Calculated properties

Formula & System & Theory & Energy of the next electron configuration found above the lowest at 1.2 Å separation [eV] & Energy of the next electron configuration found above the lowest at 1.3 Å separation [eV] & Energy of the next electron configuration found above the lowest at 2 Å separation [eV] & Energy of the next electron configuration found above the lowest at 2.2 Å separation [eV] & Energy of the next electron configuration found above the lowest at 2.4 Å separation [eV] & Energy of the next electron configuration found above the lowest at 2.6 Å separation [eV] \\
\hline
an isolated pair of neutral Sn and Tl atoms & lowest electronic state found & scalar-relativistic r2SCAN & 0.25 & 0.93 & 0.35 & 0.21 & 0.65 & 0.99 \\